First-principles data

Q: What does r2SCAN give for a (10$\bar{1}$0)-cut slab of Mn$_3$Zr$_3$Ge$_2$Si (~11 Å thick, indexed on the ordered crystal's axes, outermost Ge replaced by Sn)?
A: The magnetization M is 0.8 μB per atom.

Task: estimate the LDA+SOC result for ordered NpAs$_{0.75}$P$_{0.25}$ in Im$\bar{3}$m.
Answer: magnetization M 1.7 μB per atom

Task: estimate the LDA+SOC result for a (0001) film of Fe (about 8 Å thick).
Answer: magnetization M 0.3 μB per atom

Q: What does r2SCAN give for a (110)-cut slab of Al$_5$IrFe$_4$ (around 8 angstroms thick, outermost aluminum swapped out for zinc)?
A: The magnetization M is 1.0 μB per atom.

Q: What does r2SCAN give for the (100) surface of MnFe2Pt in I4/mmm (3.6 Å film) (remark: not the ground state)?
A: The magnetization M is 2.7 μB per atom.

Q: What does r2SCAN give for the (110) facet of GaRhFeRu in F$\bar{4}$3m (4.2 Å thick)?
A: The magnetization M is 1.3 μB per atom.

Task: estimate the r2SCAN result for VNbTi$_2$O$_8$ in Imm2.
Answer: magnetization M 0.2 μB per atom

Task: estimate the r2SCAN+rVV10 result for the (11$\bar{2}$0) facet of CoAuO$_2$ in R$\bar{3}$m (12.9 Å thick).
Answer: magnetization M 0.2 μB per atom

Task: estimate the PBEsol result for Ni$_2$Pd$_{13}$ in P$\bar{1}$.
Answer: magnetization M 0.4 μB per atom

Task: estimate the r2SCAN result for the (100) facet of Al$_3$Mn in P4$_2$/mnm (15.5 Å thick).
Answer: magnetization M 0.4 μB per atom

Task: estimate the HSE06 result for Cu$_2$FeMnTe$_4$ in P$\bar{4}$2m (remark: not the ground state).
Answer: magnetization M 0.9 μB per atom

Task: estimate the r2SCAN result for Ga$_4$Mn$_3$ in R$\bar{3}$m.
Answer: magnetization M 1.2 μB per atom

Task: estimate the HSE06 result for MnFe2Ni4Ga in Amm2.
Answer: magnetization M 1.6 μB per atom

Q: What does r2SCAN give for the (11$\bar{2}$0) facet of InIr$_2$O$_6$ in P$\bar{3}$1m (10.2 Å thick) (remark: doubtful: the cells may differ in a second way, such as a distortion that only some of them made, so their differences needn't come from the stated change)?
A: The magnetization M is 0.1 μB per atom.

Q: What does PBEsol give for V$_3$SrBa$_2$O$_9$ in P$\bar{3}$m1 (remark: doubtful: the k-mesh, or the interpolation on it, may be too coarse)?
A: The magnetization M is 0.0 μB per atom.

Q: What does HSE06 give for the (11$\bar{2}$0) facet of ZnMn$_2$C in R$\bar{3}$m (5.6 Å thick)?
A: The magnetization M is 1.6 μB per atom.